{"formula": "amorphous InGaZnO4", "case": "O atom (neighbours Ga at 1.87 Å (which has 4 O), Ga at 1.90 Å (4 O), In at 2.13 Å (5 O); 2.42 Å from the defect) at an O vacancy (charge +2; the missing O was bonded to 3 In and 1 Ga; nearest metals In at 2.2 Å, Ga at 2.4 Å, In at 2.4 Å, In at 2.6 Å and Ga at 3.4 Å), broadening = 1 eV, energy calibrated to expt. ZnO peak", "xc": "LAK with a full core hole on r²SCAN geometries", "remark": "such values missed their lab check; a learned potential made the glass", "O K-edge absorption onset at a cross section of 0.25 Mb [eV]": 532.44, "O K-edge XAS centroid (528–548 eV) [eV]": 538.18, "O K-edge XANES peak energy (peak 1 of 3) [eV]": 533.6, "O K-edge XAS peak position (peak 2 of 3) [eV]": 536.1, "O K-edge XANES peak position (peak 3 of 3) [eV]": 538.7}